{"formula": "Cu2SbPS6", "sg": "No. 8", "xc": "r2SCAN", "remark": "doubtful: the cell and its end members may not have kept one structure", "energy of mixing ΔE_mix (reference states: CuPS3 and CuSbS3, both in space group C2/m) [meV/atom]": 3.785}